Computed values

Crystal, Space group, Method, Average DOS within approximately ±0.4 eV of the Fermi level [states/eV per atom]
NiCo3Si8, R-3m, PBEsol, 0.278
Co6ZrGe6, P6/mmm, PBEsol, 0.690